Simulation summary

| compound | symmetry | case | functional | remark | result |
|---|---|---|---|---|---|
| monoclinic hafnium oxide | - | point defect Mo_{Hf}, charge state -2, total spin 1, approximate point group C1 | HSE | this charge is never the stable one | total spin-up minus spin-down population of the Hf atoms -0.08 electrons; total spin-up minus spin-down population of the Mo atoms 1.79 electrons; total spin-up minus spin-down population of the O atoms 0.28 electrons |
| HfSiO4 | I41/amd | Si on Hf's site, charge +2, spin 1, about C1 symmetry | PBEsol on HSE06 geometries | a lower, rearranged state exists | total spin-up minus spin-down population of the Hf atoms -0.03 electrons; total spin-up minus spin-down population of the O atoms 2.06 electrons; total spin-up minus spin-down population of the Si atoms -0.03 electrons |